Computed values

We ran DFT (r2SCAN) on EuVO₃Cl (space group P2₁/c, no. 14) and found that its calculated energy gap E_g in the insulating spin channel is 3.42 eV.
We ran r²SCAN+U on BaMn₃Cr₄O₁₂ (space group Im3̄, no. 204) and found that its calculated energy gap E_g in the insulating spin channel is 3.81 eV.
When Ca₂YMn₃O₉ (space group Pnma, no. 62) is calculated with r²SCAN+U, the calculated energy gap E_g in the insulating spin channel is 3.37 eV.
When Magnéli phase V₅O₉ is calculated with r²SCAN+U, the calculated energy gap E_g in the insulating spin channel is 3.39 eV.